Simulation summary

r2SCAN+rVV10 gives nitrogen-doped polar orthorhombic ZrO₂ (space group Pca2_1), N on 3.12% of anion sites, compensating V_O on 1.56% of O sites ((111) film, -2% biaxial strain, Zr₃₂O₆₁N₂ supercell, uniform switching with polar and spacer layers exchanging roles) an average displacement of the anions with respect to the cations of 0.569 Å and an average effective charge carried by an anion during switching of -2.01 e.
PBEsol on rescaled r2SCAN geometries gives a free-standing 1.8 nm thick (100) film of HfN (space group Fm-3m) (8 atomic layers, 300 K, current along [011]) (remark: not checked against measurements) a ballistic Landauer conductance per width of 23.1 G₀/nm, a ballistic electrical conductance divided by cross-section area of 0.996 ×10¹⁵ S/m², a ballistic conductance per unit area relative to bulk of 0.852 and a CRTA conductivity divided by the bulk value at identical τ of 0.758.
PBEsol on HSE06 geometries gives vanadium at the Si position in orthorhombic N2 O1 Si2 (space group #36) (charge -2, spin 3/2, about C1 symmetry, nucleus: O with 1 Si at 1.57 Å and 1 V at 1.92 Å, 1.92 Å from the atom with the most spin) a Fermi contact hyperfine coupling a_iso of ¹⁷O of 4.80 MHz, an axial component of the ¹⁷O hyperfine tensor, (A∥ − A_iso)/2 of -1.15 MHz, a ¹⁷O quadrupolar coupling constant C_Q of -2.26 MHz and an integrated spin magnetization in the atom's Voronoi volume of 0.054 electrons.
PBEsol in Quantum ESPRESSO on r2SCAN+rVV10 geometries predicts that a vacuum-separated HfO₂ (110) slab containing 2 cation planes and constructed from the tetragonal structure (space group P42/nmc) (indices referred to a 3.6 × 3.6 × 5.2 Å cell, in-plane lattice parameters optimized, as-cut areas used, clean surfaces) (remark: not checked against measurements; the film left that phase as it relaxed, and what it became depends on the search) has a surface excess energy per unit area relative to the parent crystal, averaged over both sides of 0.669 J/m².
B3LYP-D4/C-PCM predicts that the intermediate in the aqueous cleavage of the Al-N bond of AlCl2(H2O)-NH2 (a cluster model of AlN) by HBr (3 further explicit waters, etchant at 1 mol/L, its parts already together, a path on which the metal first binds the new group; at this point: with the bond whole and a new group other than water on the metal) has a d(Al–N) for the bond to the leaving group of 2.005 Å, an internuclear separation R(Al–Br) of the new bond of 2.635 Å and an angle between the newly formed bond and the leaving-group bond of 88 deg.
r2SCAN with half a core hole gives an O atom (neighbours Zn at 2.07 Å (which has 4 O), In at 2.15 Å (5 O), In at 2.26 Å (5 O), In at 2.35 Å (6 O)) in amorphous multicomponent oxide with In, Ga and Zn cations in a mole ratio of 2:1:1 (no defects, quench #5, broadening = 1 eV, energy calibrated to expt. ZnO peak) (remark: such values missed their lab check; a learned potential made the glass) an O K-edge onset energy (σ = 0.25 Mb) of 531.20 eV, a center of gravity of the O K-edge absorption from 528 to 548 eV of 538.00 eV, a position of the 1st of 4 absorption peaks at the O K edge of 533.2 eV, an O K-edge NEXAFS peak energy (2nd peak out of 4) of 537.8 eV, an energy of the 3rd of 4 absorption maxima at the oxygen K edge of 545.5 eV and a 4th peak energy in O K-XANES (of 4 peaks) of 547.4 eV.
r2SCAN+rVV10 predicts that a free-standing (001) film of 10 cation layers cut from rutile (P42/mnm) GeO2 (2×2 cell, with 4 HF taken up on each face per 78 Å² cell) (remark: not checked against measurements) has a mean interplanar spacing of cation planes 1 and 2 over both film surfaces, indexed from each surface inwards of 1.294 Å, a mean interplanar spacing of cation planes 2 and 3 over both film surfaces, indexed from each surface inwards of 1.510 Å, a mean interplanar spacing of cation planes 3 and 4 over both film surfaces, indexed from each surface inwards of 1.398 Å, a mean interplanar spacing of cation planes 4 and 5 over both film surfaces, indexed from each surface inwards of 1.463 Å and a mean interplanar spacing of cation planes 5 and 6 over both film surfaces, indexed from each surface inwards of 1.416 Å.
one-shot HSE06 on r2SCAN+rVV10 orbitals and geometries gives a Pca2_1 HfO₂ (111) slab in vacuum (6 cation layers) (polar axis c, with 1 × (OH⁻ added on the positive face and H⁺ added on the negative face), doped with 1 Si for Hf per 45 Å² cell, dopants in the outermost cation layer at the polarization's negative face) (remark: the same calculation in r2SCAN+rVV10 missed its lab check; includes a lasting rearrangement of the host) an E_seg (vs. middle of the slab, negative = favorable) of -1.356 eV per Si.